DFT results

Calculations on an O atom (bonded to 3 In and 1 Zn at 1.93 to 2.24 Å) in a-InGaZnO (In:Ga:Zn = 3:1:1) (defect-free, quenched sample 2) with r²SCAN with semicore states (remark: such values missed their lab check; a learned potential made the glass) yield a C_Q (e²qQ/h) of ¹⁷O of 3.56 MHz. Calculations on gaseous HfH2Cl (name: chlorodihydridohafnium) with ωB97X-D3(BJ) yield a ZPE correction of 0.280 eV. Calculations on an H on metal at an O vacancy holding one H (charge +1) in amorphous In-Ga-Zn oxide (In:Ga:Zn = 2:1:2) with DFT-r2SCAN (remark: such values missed their lab check, which had only other elements; a learned potential made the glass; some sites include a lasting rearrangement of the glass) yield a magnitude of the ²H NQCC C_Q, 12-site average of 0.058 MHz, a smallest ²H NMR quadrupolar coupling magnitude C_Q in a set of 12 sites of 0.038 MHz, a ²H C_Q magnitude (max. of 12 sites) of 0.088 MHz and a ²H C_Q magnitude std. dev. (1σ, 12 sites) of 0.016 MHz. Calculations on the reaction RuCp2 → Ru(C5H5)* + C5H5* (RuCp2 = bis(cyclopentadienyl)ruthenium) on amorphous WO3 with 4.1 OH per nm² (a model of tungsten's native oxide) (1.46 nm² cell, gas at 10 Pa) with transition-state theory on optB88-vdW//r²SCAN+rVV10 (remark: r2SCAN+rVV10 missed its lab check on sticking probabilities; an upper limit; from a constrained structure, not a true saddle; one patch of a glass that a learned potential made; the product can fall back, so it assumes a further step that takes 1 s; with estimated vibrations) yield a log10(r_net / s⁻¹) per site at 150 °C, competing reactions neglected of -31.1, a log10(r_net / s⁻¹) per site at 250 °C, competing reactions neglected of -27.6, a log10(r_net / s⁻¹) per site at 350 °C, competing reactions neglected of -25.2 and a log10(r_net / s⁻¹) per site at 450 °C, competing reactions neglected of -23.5.